DFT results

| formula | case | method | remark | ΔE_rxn (separated reactants → adsorbed products) [eV] |
|---|---|---|---|---|
| clean (110) surface of tungsten | reaction SiH3(NiPr2) → SiH2(NiPr2)* + H* (SiH3(NiPr2) = (diisopropylamino)silane) at a full inhibitor layer of butanethiol (bound by BuSH → C4H9* + S* + ½ H2; 2.7 per nm²), supercell area of 1.48 nm² | rev-vdW-DF2//r²SCAN+rVV10 | not checked against measurements; the inhibitors move aside, over an unknown barrier | -2.04 |